DFT results

Ba1 Cs2 Hg1 Sb2 [Pmc21], temperature: 200
functional: Boltzmann equation in PET-OMAD, on a structure that the potential relaxed and DFT didn't
isotropic average of the lattice thermal conductivity κl at 200 K from MLP-based BTE calculations: 0.56 W m⁻¹ K⁻¹
MLIP-BTE lattice thermal conductivity κL in the best-conducting direction at 200 K: 0.79 W m⁻¹ K⁻¹
Boltzmann-transport lattice thermal conductivity κl along the poorest-conducting direction at 200 K from a machine-learned force field: 0.41 W m⁻¹ K⁻¹
κL anisotropy (max/min) at 200 K from the phonon BTE with an ML potential: 1.94
average isotopically pure lattice thermal conductivity at 200 K (BTE, machine-learning potential): 0.56 W m⁻¹ K⁻¹
average phonon linewidth-to-frequency ratio at 200 K from the Boltzmann transport equation with a machine-learned interatomic potential: 2.9 %

Ag2LaGaS4 [I222], temperature: 200
functional: Boltzmann equation in PET-MAD, on a structure that the potential relaxed and DFT didn't
isotropic average of the lattice thermal conductivity κl at 200 K from MLP-based BTE calculations: 0.75 W m⁻¹ K⁻¹
MLIP-BTE lattice thermal conductivity κL in the best-conducting direction at 200 K: 0.95 W m⁻¹ K⁻¹
Boltzmann-transport lattice thermal conductivity κl along the poorest-conducting direction at 200 K from a machine-learned force field: 0.62 W m⁻¹ K⁻¹
κL anisotropy (max/min) at 200 K from the phonon BTE with an ML potential: 1.52
average isotopically pure lattice thermal conductivity at 200 K (BTE, machine-learning potential): 0.76 W m⁻¹ K⁻¹
average phonon linewidth-to-frequency ratio at 200 K from the Boltzmann transport equation with a machine-learned interatomic potential: 6.0 %